Calculated properties

- Fe$_4$PtPdNi$_2$ (space group Pmm2), biaxially strained by -4.5% in the (100) plane, cell otherwise fixed: PBEsol (remark: doubtful) density of states within about 0.2 eV of the Fermi level 0.898 states/eV per atom, energy relative to the unstrained cell 80.20 meV/atom
- ordered Hf$_{0.5}$Ti$_{0.5}$Si$_2$ (space group Amm2), uniaxial strain ε = -1% along [001]: SevenNet-0 (machine-learned potential) energy relative to the unstrained cell 0.469 meV/atom, uniaxial stress, positive in tension -0.952 GPa
- In2Ge2O7 (space group Fd-3m): r2SCAN lattice constant a 9.755 Å, density 6.969 g/cm³, mean distance to the nearest neighbour 1.949 Å, shortest distance from In to its first shell of neighbours 2.112 Å, longest distance from In to its first shell of neighbours 2.112 Å
- Tl2TeCl6 (space group Fm-3m), +1% uniaxial strain along [001]: LDA density 5.361 g/cm³, mean distance to the nearest neighbour 2.721 Å, shortest distance from Te to its first shell of neighbours 2.515 Å, longest distance from Te to its first shell of neighbours 2.521 Å, mean transverse strain -0.342 %
- ordered In$_{0.75}$Ga$_{0.25}$Te, two-dimensional crystal: PBEsol+D3 electron affinity 4.23 eV
- FePtNi2 (space group R-3m): EAM (force field) volume 11.9 Å³ per atom
- Co3NiCu3In (space group P-6m2): PET-OMat-S (machine-learned potential) elastic constant C44 43.56 GPa
- HgZnGaBi$_2$ (space group P2/m): PBE theoretical band gap 0.00 eV
- AgGaO2 (space group P4/mmm): optB86b-vdW mean Fermi velocity 1.997 10⁵ m/s
- HfTa$_4$C$_5$ (space group Immm), uniaxial strain ε = -1% along [001]: r2SCAN longest distance from C to its first shell of neighbours 2.267 Å, mean transverse strain 0.232 %
- In$_2$AlGaO$_6$ (space group R3), at 12 GPa: PBEsol lattice constant a 5.136 Å, lattice constant c 13.15 Å, density 7.005 g/cm³, mean distance to the nearest neighbour 1.925 Å, shortest distance from Al to its first shell of neighbours 1.859 Å, longest distance from Al to its first shell of neighbours 1.937 Å
- SnSTe (space group P$\bar{6}$m2): rev-vdW-DF2 (remark: doubtful: it includes the strain energy of another functional's geometry) energy of formation -0.01 eV per atom